Computed values

At the LDA level, AlCa2In3O8 in Pm (remark: doubtful: the cell and its end members may not have kept one structure) shows an energy of mixing from CaAl2O4 and CaIn2O4 in the P21/m structure of 35.37 meV/atom.
At the HSE06+D3 level, CH3Cl in Cmc21 shows a lowest optical phonon at the zone centre (negative if imaginary) of 57.60 cm⁻¹.
At the SevenNet-l3i5+D3(BJ) (machine-learned potential) level, lanthanum orthoantimonate in I41/a shows a lowest optical phonon at the zone centre (negative if imaginary) of 76.58 cm⁻¹.
According to PBEsol, MgZn2Al3 in Cmmm has a theoretical band gap of 0.00 eV.
At the PBEsol+SOC level, Mg2Zr3 in R-3m shows a density of states within about 0.2 eV of the Fermi level of 1.375 states/eV per atom.
At the PBEsol level, LiNbO2 in P63/mmc (+1.6% biaxial strain in the (11-20) plane) shows a lowest optical phonon at the zone centre (negative if imaginary) of 62.00 cm⁻¹.
According to HSE06, Rb3AgO2 in Ibam has a theoretical band gap of 2.83 eV.
According to PBEsol, BaCaCdZn in F-43m (remark: without LO-TO splitting) has a top optical phonon of 136 cm-1.